First-principles data

fluorinated wurtzite ZnO(10-10), with 11.9 F per nm², reaction ZnBr* + F* + SiBr4(g) → ZnBr2* + SiFBr3(g) at a top Zn atom (originally bonded to 4 F and 1 O), 1.34 nm² cell by r²SCAN+rVV10 (remark: not checked against measurements; a state may be metastable; the surface is metastable, as it has a lower form) => reaction energy of ligand uptake -1.08 eV
amorphous Ga2O3, mean spectrum of 32 random O atoms, pristine, broadened by 1 eV, energies aligned to the experimental peak of ZnO by r²SCAN with half a core hole (remark: not checked against measurements; a learned potential made the glass) => maximum cross-section σ_max of the 1st of 2 O K-edge absorption peaks 1.00 Mb, O K-edge XANES peak height (absolute cross section, 2nd of 2 peaks) 0.98 Mb
surface dissociation step CH3CHNHCH3* + * → CH3CNHCH3* + H* on Ni/Si-terminated NiSi(111) by r²SCAN+rVV10//rev-vdW-DF2 (remark: not checked against measurements) => ΔE_r (each adsorbed species calculated separately) -0.25 eV
In-As bond oxidation in an aqueous medium with H2O2 as the oxidizing agent (InAs represented by an In(OH)2(H2O)-AsH2 cluster), reactants plus 3 explicit H2O, etchant conc. 1 M, multistep oxidative route by r²SCAN-D4/SMD//B3LYP-D4 (remark: this method missed its lab check; includes the metal's uptake of water; the metal may hold too few waters) => ΔG_RC relative to isolated reactants (T = 25 °C) -23.3 kJ/mol, Gibbs energy of the first transition state relative to the separated reactants (As-O forms, O-O breaks and 2 H transfers, 25 °C) 50.6 kJ/mol, Gibbs energy of the first intermediate relative to the separated reactants (with the bond whole and no new group other than water on the metal after the oxidant has split, 25 °C) -257.4 kJ/mol, TS2 free energy vs. free reactants (2 H transfers, 25 °C) -258.2 kJ/mol, Gibbs energy of the second intermediate relative to the separated reactants (with the bond whole and no new group other than water on the metal after the oxidant has split, 25 °C) -272.0 kJ/mol, G(TS3, In-As breaking) − ΣG(isolated reactants) at 25 °C -242.7 kJ/mol
Bi diffusion along the Σ5(310)[001] STGB in fcc Cu by DFT-r2SCAN (remark: this method missed its lab check; may depend on the cell's width) => energy difference between the Bi interstitial or interstitialcy and the most stable state of Bi there 0.32 eV
bare Ru(0001), surface Ru atom (bonded to 9 Ru, and to Al of the adsorbate; level with the adsorbate-free surface's top heavy atom) beside intact adsorbed AlCl3, coverage 0.99 per nm² by r²SCAN on r²SCAN+rVV10 geometries (remark: at best metastable, as a reacted form is lower) => Ru Bader charge (ground state) -0.60 e, Bader atomic charge q(Ru) in the core-hole final state, hole charge counted -0.82 e
Zintl phase sodium thallide, DFT-r2SCAN optimised crystal structure by DFT-HSE06 (remark: the lattice has imaginary phonons at 295 K in one or more functionals) => Sharvin conductance per unit area through the (001) plane 0.298 ×10¹⁵ S/m², Sharvin conductance per unit area through the (110) plane 0.290 ×10¹⁵ S/m², Sharvin conductance per unit area through the (111) plane 0.294 ×10¹⁵ S/m²
an isolated pair of neutral Cl and Co atoms, lowest electronic state found, relative to the separate atoms by scalar-relativistic r²SCAN (remark: not checked against measurements; r2SCAN's free Co atom has a configuration that isn't the lowest in CCSD(T)) => interaction energy at a separation of 0.8 Å 155.6 eV, interaction energy at a separation of 0.9 Å 92.11 eV, interaction energy at a separation of 1 Å 57.28 eV, interaction energy at a separation of 1.1 Å 35.41 eV, interaction energy at a separation of 1.2 Å 21.42 eV, interaction energy at a separation of 1.3 Å 12.25 eV